Simulation summary

We ran SevenNet-l3i5 (machine-learned potential) on KScTi2O6 (space group Amm2) (remark: without LO-TO splitting) and found that its highest Γ-point phonon frequency is 762 cm^-1.

When Ga2SrLi2 (space group I4/mmm) is calculated with PET-OMat-S (machine-learned potential), the compression modulus is 32 GPa.